Computed values

In2TeSe [P-6m2], +1.5% biaxial strain in the (0001) plane; r2SCAN+D3(BJ); lattice constant a 4.235 Å; lattice constant c 34.47 Å; density 5.412 g/cm³; mean distance to the nearest neighbour 2.752 Å; shortest distance from Te to its first shell of neighbours 2.826 Å; longest distance from Te to its first shell of neighbours 2.827 Å
NbSe2, sheet, +3% uniaxial strain along a shortest lattice vector, other dimensions held; rev-vdW-DF2; computed band gap 0.0 eV
monoclinic ordered Hf0.5Ti0.5NbN2 [No. 10], -2% [010] uniaxial strain; PET-OMat-S (machine-learned potential); volume 11 Å³/atom
tetragonal AlNiCoFe [No. 99], +1.5% shear, axes [100] and [001]; DFT (LDA); magnetic moment 1.1 μB/atom
monoclinic Zn2MgO3 [No. 8], under biaxial strain of +1.5% in the (001) plane; DFT (LDA); energy relative to the unstrained cell 2.541 meV/atom; mean in-plane stress, positive in tension 2.710 GPa
HfS2, free-standing 2D crystal; DFT (PBEsol) (remark: without LO-TO splitting); highest zone-center phonon 324 cm-1
rhombohedral FeBiSc2O6 [No. 146], under biaxial strain of +3% in the (11-20) plane; DFT (PBEsol); largest spin moment on one atom 3.926 μB; energy relative to the unstrained cell 12.92 meV/atom; mean in-plane stress, positive in tension 5.677 GPa
tetragonal In2CuTe4 [No. 82], under biaxial strain of +2% in the (100) plane; PBE+rVV10L; density of states within about 0.2 eV of the Fermi level 0.531 states/eV per atom
Hf4TiCN4 [R3m], +1.5% uniaxial strain along [11-20]; PW91; computed band gap 0.0 eV
orthorhombic PbGePBr [No. 31], under biaxial strain of -1% in the (010) plane; DFT (LDA); volume 24 Å³/atom
VCoNiSi6 [I4mm], +2% biaxial strain in the (001) plane; MACE-MPA-0 (machine-learned potential); volume 14 Å³/atom
monoclinic AlIn2PAs2 [No. 8]; DFT (PBE); formation energy -0.3 eV/atom
tetragonal PbHfO4 [No. 115]; DFT (PBEsol); volume 12 Å³/atom
orthorhombic ordered TiTa0.5Nb0.5Ru2 [No. 47]; DFT (PBE); volume 15 Å³/atom
Pb3CdS4 [R-3m], +1% biaxial strain in the (0001) plane; DFT (LDA); hole mass (harmonic mean over directions) 0.230 m_e; energy relative to the unstrained cell 1.417 meV/atom; mean in-plane stress, positive in tension 0.970 GPa
orthorhombic AlNi3Fe3Sb [No. 38]; DFT (PBEsol); lattice constant a 4.120 Å; lattice constant b 5.122 Å; lattice constant c 9.098 Å; density 8.517 g/cm³; mean distance to the nearest neighbour 2.468 Å; shortest distance from Al to its first shell of neighbours 2.525 Å
LaYAl2O6 [R32], +1.2% uniaxial strain along [0001]; DFT (PBEsol) (remark: doubtful); hole mass (harmonic mean over directions) 1.659 m_e
Nb2Ta3Ru3 [R-3m], at 3 GPa; DFT (PBE); density of states within about 0.2 eV of the Fermi level 0.976 states/eV per atom
K2AuInBr6 [Fm-3m]; PET-OMAD-S (machine-learned potential) (remark: without LO-TO splitting); highest zone-center phonon 173 cm-1
tetragonal Cd6S3Se2Te [No. 123], external pressure of 4 GPa; WC (remark: doubtful); density of states within about 0.4 eV of the Fermi level 0.159 states/eV per atom
cubic GaMg3As [No. 221]; DFT (r2SCAN); Poisson's ratio (Hill average) 0.301; longitudinal speed of sound in a polycrystal 4.853 km/s; transverse speed of sound in a polycrystal 2.591 km/s; elastic Debye temperature 297.0 K
rhombohedral MnCdSe2 [No. 166], under biaxial strain of +1.2% in the (0001) plane; DFT (PBEsol); magnetic moment 0.0 μB/atom
tetragonal NaSbO2 [No. 99], under biaxial strain of -1% in the (110) plane; DFT (PBEsol) (remark: doubtful); lattice constant a 3.887 Å; lattice constant c 3.874 Å; density 5.016 g/cm³; strain normal to the (110) plane 0.242 %
TlI, free-standing 2D crystal; rev-vdW-DF2; computed smallest direct gap 2.673 eV